{"compound": "orthorhombic CrCuInS4", "space_group": "Imma", "method": "DFT-r2SCAN", "Cu–S nearest-neighbor distance [Å]": 2.27, "Cr–S nearest-neighbor distance [Å]": 2.41, "In–S nearest-neighbor distance [Å]": 2.58}